Calculated properties

rVV10 predicts that Ga substituting for Ge in MgGe2Br6 (P-3m1) (1 in 8) has a ΔE_sub of 0.2 eV. DFT-PBE gives substitutional Zn in Al (aluminum) (I4/mmm, No. 139) (site fraction 1/36) a ΔE_sub of 0.1 eV. DFT-r2SCAN predicts that C incorporated on the N sublattice in AcN (actinium nitride) (P6₃mc, No. 186) (site fraction 1/24) has a ΔE_sub of 3.7 eV. r2SCAN+D3(BJ) predicts that Te incorporated on the I sublattice in paraelectric antimony sulfoiodide (site fraction 1/8) has a ΔE_sub of 1.7 eV.